Relaxed structures from a DFT study of one O2 molecule on free-standing monolayer h-BN with a four-atom hole (one N and its three neighbours) whose 6 rim atoms each carry one H

They can include metastable forms, forms that only their symmetry keeps from distorting, and reference structures, such as a clean host or a free molecule. Many lattices were held, and may come from another functional. Learned potentials proposed many of the starting structures, and made any amorphous part.

A sheet (33 B, 6 H, 35 N and 2 O atoms, net moment 2 μB), relaxed in r2SCAN+rVV10:
76
Lattice="14.9898 0 0 -7.4949 12.9816 0 0 0 14" pbc="T T F"
H 1.258 1.4 4.926
N 1.249 2.325 5.326
H 13.697 1.281 5.356
N -1.267 2.258 5.607
B -0.011 2.953 5.601
B 2.505 2.916 5.715
N 3.737 2.158 5.88
B 3.752 0.715 6.04
B 4.991 2.876 6.032
B 12.491 2.881 6.016
N 2.503 4.338 5.97
N -0.003 4.35 5.95
B 1.251 5.057 6.029
B 6.25 0.71 6.109
N 6.245 2.155 6.109
N 4.998 4.319 6.124
B -1.252 5.048 6.118
B 3.749 5.044 6.13
H 7.938 11.265 6.103
N -2.492 12.971 6.082
B 7.497 2.873 6.207
N 12.492 4.32 6.155
N -1.25 6.483 6.242
N 1.249 6.487 6.191
B -0.002 7.204 6.241
N -1.245 10.806 6.232
B -4.97 11.51 6.246
B -2.49 11.528 6.192
B 0.001 11.528 6.239
N -4.943 12.934 6.199
N 0.003 12.97 6.186
B 8.747 0.707 6.261
N 11.268 2.137 6.264
N 8.75 2.15 6.253
B 10.008 2.864 6.267
N 7.496 4.315 6.267
N 9.997 4.31 6.284
B 6.245 5.037 6.269
B 8.745 5.035 6.328
B 11.245 5.035 6.284
N 3.746 6.479 6.278
B -2.498 7.198 6.318
B 2.496 7.201 6.283
N -2.496 8.638 6.321
N -0.003 8.643 6.286
B -3.744 9.356 6.341
B -1.25 9.364 6.28
B 1.244 9.363 6.329
N -6.19 10.775 6.282
N -3.726 10.793 6.259
N 1.244 10.805 6.324
H 1.695 0.453 6.365
N 6.243 6.476 6.415
N 8.741 6.478 6.424
N 11.243 6.475 6.363
B 4.99 7.194 6.418
B 9.994 7.195 6.428
N 2.49 8.638 6.378
N 9.995 8.636 6.445
B 2.486 11.524 6.439
N 2.494 12.967 6.393
B 11.237 0.706 6.516
B 7.49 7.203 6.5
B 3.73 9.352 6.529
B 8.74 9.357 6.469
N 4.979 8.627 6.579
N 7.484 8.649 6.641
N 3.716 10.791 6.603
B 6.215 9.338 6.814
B 4.927 11.5 6.929
N 4.901 12.934 6.913
H 13.234 0.466 7.147
N 6.106 10.724 7.191
H 6.919 11.181 7.573
O 0.324 0.983 8.405
O -6.986 12.955 9.074

A sheet (33 B, 6 H, 35 N and 2 O atoms, net moment 2 μB), relaxed in r2SCAN+rVV10:
76
Lattice="14.9898 0 0 -7.4949 12.9816 0 0 0 14" pbc="T T F"
H 1.256 1.417 5.157
H 13.694 1.292 5.603
N 1.246 2.339 5.563
B -0.015 2.966 5.843
N -1.27 2.27 5.854
B 2.501 2.928 5.959
N 3.732 2.17 6.125
N 2.498 4.349 6.219
N -0.007 4.362 6.197
N 4.999 0.001 6.326
B 3.747 0.726 6.281
B 4.987 2.887 6.28
B 12.488 2.892 6.262
B 1.247 5.069 6.278
H 7.934 11.275 6.334
N 7.494 0 6.429
B 6.246 0.722 6.354
N 6.24 2.166 6.356
N -2.502 4.332 6.4
N 4.994 4.33 6.376
B -1.256 5.06 6.365
B 3.745 5.056 6.382
N 1.245 6.498 6.44
B -2.494 11.539 6.435
N -4.947 12.944 6.432
B 8.743 0.719 6.505
N 11.265 2.148 6.509
N 8.746 2.162 6.498
B 7.493 2.884 6.453
B 10.004 2.876 6.512
N 7.491 4.326 6.515
N 9.993 4.322 6.529
B 6.241 5.048 6.519
B 11.241 5.046 6.529
N -1.254 6.494 6.488
N 3.742 6.49 6.53
B -0.006 7.215 6.488
B 2.492 7.212 6.532
N -0.006 8.655 6.531
B -1.254 9.375 6.524
N -6.194 10.784 6.511
N -3.73 10.803 6.5
N -1.248 10.817 6.475
B -4.974 11.52 6.48
B -0.002 11.539 6.482
H 1.686 0.458 6.59
B 8.741 5.046 6.575
N 11.24 6.486 6.608
B -2.502 7.209 6.563
N -2.5 8.649 6.564
N 2.486 8.649 6.626
B -3.748 9.366 6.582
B 1.241 9.374 6.575
N 1.24 10.816 6.568
N 2.49 12.978 6.635
N 6.239 6.487 6.666
N 8.737 6.489 6.67
B 4.987 7.206 6.669
B 7.486 7.215 6.746
B 9.99 7.207 6.671
N 9.991 8.648 6.685
B 8.736 9.368 6.706
B 2.483 11.535 6.682
B 11.233 0.717 6.759
N 4.976 8.639 6.828
B 3.727 9.363 6.776
N 3.712 10.803 6.847
N 7.481 8.661 6.883
B 6.212 9.351 7.058
B 4.924 11.511 7.172
N 4.898 12.945 7.155
H 13.229 0.473 7.398
N 6.103 10.738 7.434
H 6.917 11.2 7.808
O 0.304 0.844 8.69
O 0.76 1.969 8.843

A sheet (33 B, 6 H, 35 N and 2 O atoms, net moment 2 μB), relaxed in r2SCAN+rVV10:
76
Lattice="14.9898 0 0 -7.4949 12.9816 0 0 0 14" pbc="T T F"
H 1.262 1.369 5.119
H 13.697 1.255 5.53
N 1.249 2.297 5.511
N -1.269 2.234 5.776
B -0.012 2.928 5.773
B 2.503 2.889 5.909
N 3.733 2.132 6.083
N -0.005 4.325 6.122
B 3.748 0.689 6.244
B 4.988 2.849 6.235
B 12.489 2.856 6.185
N 2.5 4.311 6.161
B 1.248 5.031 6.21
B 6.247 0.684 6.305
N 6.241 2.129 6.309
N 4.994 4.292 6.328
N 12.489 4.295 6.323
B -1.255 5.023 6.287
B 3.746 5.018 6.328
H 7.937 11.239 6.296
N -2.495 12.945 6.282
B 8.745 0.681 6.442
N 8.748 2.124 6.438
N 11.266 2.111 6.436
B 7.494 2.846 6.402
B 10.006 2.838 6.446
N -1.253 6.457 6.412
N 1.246 6.461 6.371
B -0.005 7.178 6.416
N -1.247 10.78 6.418
B -4.972 11.484 6.445
B -2.493 11.502 6.387
B -0.001 11.502 6.422
N -4.946 12.908 6.405
N 0.001 12.944 6.372
N 7.493 4.288 6.465
N 9.995 4.284 6.466
B 6.242 5.01 6.47
B 8.742 5.008 6.519
B 11.242 5.009 6.459
N 11.241 6.449 6.541
N 3.743 6.453 6.473
B -2.501 7.172 6.493
B 2.493 7.175 6.469
N -2.499 8.612 6.501
N -0.005 8.617 6.462
B -3.746 9.329 6.529
B -1.253 9.338 6.46
B 1.242 9.337 6.507
N -6.192 10.748 6.475
N -3.728 10.767 6.455
N 1.242 10.779 6.502
H 1.69 0.423 6.574
N 6.24 6.449 6.614
N 8.738 6.452 6.617
B 4.988 7.168 6.614
B 9.992 7.169 6.614
N 2.488 8.612 6.56
N 9.992 8.61 6.634
B 2.485 11.498 6.614
N 2.492 12.941 6.566
B 11.235 0.68 6.687
B 7.487 7.177 6.695
B 3.728 9.326 6.713
B 8.738 9.331 6.66
N 4.977 8.601 6.769
N 7.482 8.623 6.833
N 3.714 10.766 6.78
B 6.212 9.313 7.004
B 4.924 11.475 7.107
N 4.9 12.909 7.084
H 13.232 0.437 7.326
N 6.101 10.701 7.377
H 6.913 11.162 7.758
O 0.284 1.046 8.571
O 0.568 2.195 8.881

A sheet (33 B, 6 H, 35 N and 2 O atoms, net moment 2 μB), relaxed in r2SCAN+rVV10:
76
Lattice="14.9898 0 0 -7.4949 12.9816 0 0 0 14" pbc="T T F"
H 1.266 1.375 5.104
H 13.7 1.269 5.49
N 1.254 2.306 5.489
N -1.265 2.247 5.739
B -0.008 2.939 5.744
B 2.508 2.899 5.881
N 3.739 2.143 6.054
N 0 4.336 6.093
N 2.506 4.323 6.129
B 3.754 0.701 6.217
B 4.994 2.861 6.199
B 12.494 2.867 6.154
B 1.254 5.042 6.179
N -2.489 12.956 6.248
B 6.253 0.696 6.269
N 6.248 2.14 6.272
N 5.001 4.304 6.288
N 12.495 4.306 6.297
B -1.249 5.034 6.261
B 3.752 5.029 6.291
N 1.252 6.472 6.34
H 7.943 11.253 6.273
N 0.007 12.955 6.338
B 8.751 0.693 6.41
N 8.754 2.136 6.404
N 11.272 2.122 6.406
B 10.012 2.85 6.414
B 7.5 2.858 6.364
N 7.499 4.3 6.425
N 10.001 4.295 6.433
B 6.248 5.022 6.43
B 11.248 5.02 6.431
N -1.247 6.468 6.387
N 3.749 6.464 6.436
B 0.001 7.189 6.387
B 2.499 7.186 6.435
N 0.001 8.629 6.432
B -1.247 9.349 6.429
N -6.186 10.761 6.449
N -3.722 10.778 6.424
N -1.241 10.791 6.385
B -4.966 11.496 6.42
B -2.486 11.513 6.354
B 0.005 11.513 6.389
N -4.939 12.921 6.387
B 8.748 5.02 6.482
N 11.247 6.46 6.512
B -2.495 7.183 6.466
N -2.493 8.623 6.471
N 2.494 8.623 6.528
B -3.74 9.341 6.497
B 1.248 9.348 6.476
N 1.248 10.79 6.47
N 2.498 12.953 6.538
H 1.7 0.438 6.569
N 6.246 6.461 6.574
N 8.744 6.463 6.579
B 4.994 7.18 6.576
B 9.997 7.181 6.581
N 9.998 8.622 6.601
B 8.744 9.343 6.629
B 2.49 11.509 6.584
B 11.241 0.692 6.658
B 7.493 7.189 6.657
N 4.983 8.613 6.734
B 3.734 9.337 6.68
N 3.72 10.777 6.75
N 7.488 8.635 6.8
B 6.218 9.324 6.971
B 4.93 11.485 7.077
N 4.906 12.92 7.054
H 13.241 0.447 7.288
N 6.107 10.711 7.348
H 6.917 11.172 7.731
O 0.327 1.19 8.594
O -0.133 2.283 8.896

A sheet (33 B, 6 H, 35 N and 2 O atoms, net moment 2 μB), relaxed in r2SCAN+rVV10:
76
Lattice="14.9898 0 0 -7.4949 12.9816 0 0 0 14" pbc="T T F"
O 4.955 12.148 4.999
O 6.081 11.979 5.448
H 1.331 1.426 6.362
N 1.324 2.358 6.745
H 13.778 1.309 6.81
N -1.189 2.291 7.043
B 0.065 2.989 7.017
B 2.58 2.956 7.12
N 3.812 2.201 7.291
N 0.073 4.392 7.343
B 5.067 2.919 7.431
B 12.568 2.92 7.438
N 2.579 4.381 7.358
B 1.326 5.1 7.414
N 5.079 0.033 7.492
B 3.827 0.759 7.463
B 6.326 0.754 7.511
N 6.321 2.198 7.508
N 5.074 4.363 7.514
B -1.176 5.091 7.509
B 3.825 5.088 7.516
H 8.013 11.312 7.525
N 7.574 0.032 7.585
B 7.573 2.916 7.606
N -2.422 4.362 7.555
N -1.175 6.526 7.624
N 1.325 6.531 7.57
B 0.074 7.247 7.622
N -1.169 10.85 7.628
B -2.414 11.571 7.598
B 0.077 11.571 7.636
N -4.866 12.98 7.646
B 8.823 0.75 7.668
N 8.826 2.193 7.661
N 11.345 2.178 7.692
B 10.084 2.907 7.679
N 7.572 4.359 7.662
N 10.073 4.353 7.684
B 6.321 5.081 7.659
B 8.821 5.078 7.723
B 11.321 5.078 7.679
N 3.822 6.523 7.661
B -2.423 7.241 7.703
B 2.572 7.245 7.664
N -2.421 8.682 7.708
N 0.073 8.687 7.669
B -3.669 9.4 7.737
B -1.175 9.407 7.669
B 1.32 9.406 7.717
N -6.116 10.821 7.704
N -3.651 10.837 7.669
N 1.32 10.848 7.718
B -4.895 11.556 7.672
N 10.064 0.028 7.806
H 1.774 0.499 7.822
N -3.671 6.519 7.75
N 6.318 6.52 7.805
N 8.816 6.522 7.816
B 5.066 7.239 7.806
B 10.07 7.239 7.818
N -4.92 8.68 7.84
N 2.566 8.682 7.763
B 2.561 11.567 7.844
B 11.31 0.748 7.95
B 7.565 7.247 7.893
B 3.806 9.395 7.925
B 8.815 9.401 7.874
N 5.055 8.671 7.973
N 7.559 8.693 8.042
N 3.791 10.834 8.012
B 6.289 9.381 8.221
B 4.997 11.54 8.364
N 4.966 12.975 8.37
H 13.296 0.505 8.618
N 6.175 10.762 8.619
H 6.99 11.217 9.001
